Formula  Space group  Case  Functional  Remark  Formation energy [eV]
cubic PbBaSO6  F-43m  neutral V_S center, 36-atom cell, from the pure elements  PET-OMAD-S (machine-learned potential)  -  6.74
monoclinic ordered Mg0.4Cd0.4Zn0.2Te  Cm  neutral V_Cd center (site 1 of 2), 30-atom cell, from the pure elements  DFT-PBEsol  doubtful  2.72